DFT results

| formula | space group | functional | remark | mean electron effective mass [electron masses] |
|---|---|---|---|---|
| Cd<sub>5</sub>S<sub>4</sub>Te | R3m, rhombohedral | r2SCAN meta-GGA | doubtful: the gap is so narrow that the bands may be inverted | 0.11 |
| In2Al5As4P3 | R3m | DFT (PBEsol) | - | 0.34 |